Calculated properties

Substitutional Mg on the In site (Mg_In) in 2H-copper indium oxide (defect formation energy minimized over growth conditions) was studied in r²SCAN with HSE06 band edges (remark: further charges may be stable), where its E_form (EF at midgap) equals 0.48 eV.
Within r²SCAN with HSE06 band edges, substitutional N on the O site (N_O) in tin tetraborate (Pmn2₁) (4b site (0.22, 0.87, 0.27), under growth conditions most favorable to the defect) (remark: further charges may be stable) is found to have an E_form (EF at midgap) of 0.64 eV.
Substitutional N on the O site (N_O) in Ba4 O3 (P4̄3m) (defect formation energy minimized over growth conditions) was studied in r²SCAN+rVV10 with HSE06 band edges, where its E_form (EF at midgap) equals 0.32 eV.
Within r²SCAN+rVV10 with HSE06 band edges, Cu at an interstitial site (Cuᵢ) in orthorhombic black phosphorus (defect formation energy minimized over growth conditions) (remark: further charges may be stable) is found to have an E_form (EF at midgap) of 1.29 eV.
Substitutional Sb on the Ge site (Sb_Ge) in Ge1 O8 Zr3 (I4̄2m) (defect formation energy minimized over growth conditions) was studied in r²SCAN with HSE06 band edges, where its E_form (EF at midgap) equals 0.74 eV.
Within r²SCAN with HSE06 band edges, substitutional Nb on the Hf site (Nb_Hf) in cubic hafnium tungstate (defect formation energy minimized over growth conditions) (remark: further charges may be stable) is found to have an E_form (EF at midgap) of -0.15 eV.
Substitutional Cl on the O site (Cl_O) in lead titanate (C2/c) (8f position, fractional coordinates 0.14, 0.22, 0.85, synthesis conditions most favouring the defect) was studied in r²SCAN with HSE06 band edges, where its E_form (EF at midgap) equals 0.43 eV.
O on F's site in Ca5Bi3F (I4/mcm) (in the growth that favours it most) was studied in r²SCAN+rVV10 with HSE06 band edges, where its E_form (EF at midgap) equals -0.12 eV.
The Ti self-interstitial (Tiᵢ) in O9 P2 Sr2 Ti1 (Cc) (defect formation energy minimized over growth conditions) was studied in r²SCAN with HSE06 band edges (remark: further charges may be stable), where its E_form (EF at midgap) equals -0.38 eV.
Substitutional Cl on the O site (Cl_O) in T-yttrium niobate (defect formation energy minimized over growth conditions) was studied in r²SCAN with HSE06 band edges, where its E_form (EF at midgap) equals 1.01 eV.
The Ti self-interstitial (Tiᵢ) in titanium pyroarsenate (C2/c) (defect formation energy minimized over growth conditions) was studied in r²SCAN with HSE06 band edges (remark: further charges may be stable), where its E_form (EF at midgap) equals 1.16 eV.
Within r²SCAN with HSE06 band edges, substitutional Ni on the Nb site (Ni_Nb) in foordite tin niobate (defect formation energy minimized over growth conditions) is found to have an E_form (EF at midgap) of 1.99 eV.
Within r²SCAN with HSE06 band edges, substitutional Eu on the Zn site (Eu_Zn) in zinc pyroarsenate (C2/c) (8f position, fractional coordinates 0.16, 0.32, 0.17, synthesis conditions most favouring the defect) is found to have an E_form (EF at midgap) of 0.77 eV.
Within r²SCAN with HSE06 band edges, substitutional Hf on the Y site (Hf_Y) in Cu1 O6 Y3 (P1̄) (1a position, fractional coordinates 0, 0, 0, equilibrated with the crystal's decomposition phases) (remark: further charges may be stable) is found to have an E_form (EF at midgap) of 0.07 eV.
Within r²SCAN with HSE06 band edges, substitutional Mn on the Ca site (Mn_Ca) in calcium hydroxychloride (P6₃mc) (defect formation energy minimized over growth conditions) is found to have an E_form (EF at midgap) of 0.34 eV.
Within r²SCAN with HSE06 band edges, the Ba self-interstitial (Baᵢ) in Ba2 Li1 N4 Re1 (P2₁/m) (defect formation energy minimized over growth conditions) (remark: further charges may be stable) is found to have an E_form (EF at midgap) of 0.94 eV.
Se on O's site in bixbyite In2O3 (Ia-3) (in the growth that favours it most) was studied in r²SCAN with HSE06 band edges (remark: further charges may be stable), where its E_form (EF at midgap) equals 1.81 eV.
The Ca self-interstitial (Caᵢ) in Ca2 O8 Ti3 (C2/m) (defect formation energy minimized over growth conditions) was studied in r²SCAN with HSE06 band edges (remark: further charges may be stable), where its E_form (EF at midgap) equals -0.64 eV.
Within r²SCAN with HSE06 band edges, Dy on Nb's site in Sr2DyNbO6 (P21/c) (in the growth that favours it most) (remark: further charges may be stable) is found to have an E_form (EF at midgap) of 0.94 eV.
Within r²SCAN with HSE06 band edges, Cl on O's site in Rb2PbO3 (Pnma) (site 4c at 0.34 0.25 0.39, in the growth that favours it most) (remark: further charges may be stable) is found to have an E_form (EF at midgap) of 0.98 eV.
Substitutional La on the Ba site (La_Ba) in BABF (P6̄2c) (defect formation energy minimized over growth conditions) was studied in r²SCAN with HSE06 band edges (remark: further charges may be stable), where its E_form (EF at midgap) equals 0.16 eV.
Interstitial Ga in In3GaO6 (Ia-3) (in the growth that favours it most) was studied in r²SCAN with HSE06 band edges (remark: further charges may be stable), where its E_form (EF at midgap) equals -0.50 eV.
Substitutional Tb on the In site in Ba3In2O6 (barium indium oxide) (I4/mmm, #139) (in the growth that favours it most) was studied in r²SCAN with HSE06 band edges, where its E_form (EF at midgap) equals 0.12 eV.
F on O's site in pyrochlore La2Hf2O7 (Fd-3m) (site 48f at 0.42 0.12 0.12, in the growth that favours it most) was studied in r²SCAN with HSE06 band edges, where its E_form (EF at midgap) equals -1.08 eV.